HSE06 on r2SCAN geometries gives an H atom (neighbours In at 1.86 Å (which has 5 O), In at 2.24 Å (5 O); nearest O at 2.53 and 2.82 Å) at interstitial H (charge -1; as H on metal; nearest metals In at 1.9 Å, In at 2.2 Å, In at 2.5 Å, In at 3.4 Å and In at 3.6 Å) in amorphous mixed oxide of indium, gallium and zinc in the atomic proportions 10:1:1 (remark: such values missed their lab check, which had only other elements; a learned potential made the glass; usually not the lowest form at this charge; includes a lasting rearrangement of the glass) a nuclear quadrupole coupling constant C_Q of ²H of 0.047 MHz and an EFG asymmetry parameter η of 0.20.
r2SCAN gives N_O in a-InGaZnO4 (cooling rate 270 K/ps) (Fermi level at the conduction band edge, reference states ½N2 and ½O2, oxygen site with original nearest neighbors Ga (1.82 Å) and In (2.14, 2.32 Å)) (remark: a learned potential made the glass; not checked against measurements, and a related check on crystals missed; a single hole may be bound too weakly; one site in one model) an E_f (q = 0) of 4.47 eV.
DD-PBE0 on HSE06 geometries predicts that the point defect Pt_i in beta-Si3N4 (charge -1, spin 1/2, about C3h symmetry, nucleus: Si with 4 N at 1.76 to 1.78 Å, 2.58 Å from the atom with the most spin, mean of 3 alike) (remark: this charge is never the stable one; the isotropic part lacks core polarization) has a Si-29 contact hyperfine constant of 6.33 MHz and an anisotropic HF interaction constant b for ²⁹Si (defined by A∥ = a + 2b) of -2.79 MHz.
PBEsol predicts that Mo(110) under 1.5% of biaxial tension has a vacuum work function of 4.66 eV.
optB88-vdW//rev-vdW-DF2 gives COOH on Cp-precovered Ru(0001) (1.9 Cp/nm²) (A = 1.59 nm²) (remark: the same calculation in rev-vdW-DF2 missed its lab check on clean surfaces) a formation energy (gas-phase references: H2O, CH4, H2) of 0.84 eV.
ωB97M(2)//PBE0-D3(BJ) gives the gas-phase reaction Ti(C5Me5)(OMe)3 + H2 → TiH(OMe)3 + C5Me5H (remark: not checked against measurements) a reaction enthalpy at 298 K of 157.7 kJ/mol.
ωB97M-V/SMD//B3LYP-D4 gives the aqueous cleavage of the Hf-O bond of Hf(OH)3-OSi(OH)3 (a cluster model of a silicate of Hf) by OH⁻ (3 further explicit waters, etchant at 1 mol/L, hydrolysis) (remark: this method missed its lab check; the metal has fewer neighbors than in many solids, so may react far more easily than its film; the metal may hold too few waters; ωB97M-V's barriers on metals are below measured ones; forms with a further bridge, which can be much lower, were left out) an activation free energy at 25 °C (largest rise from the reactants or any earlier minimum) of 55.3 kJ/mol and a log10 of the Eyring rate constant per bond (s⁻¹) at 25 °C and 1 M etchant of 3.1.
rev-vdW-DF2 predicts that CCN adsorbed on Si-terminated CoSi2(111) has a total net Bader charge summed over the adsorbate atoms of -1.90 e, a change in work function due to adsorption of one adsorbate per 1.12 nm² of 0.12 eV and an upper end of the adsorbate's harmonic vibrational spectrum of 1829 cm⁻¹.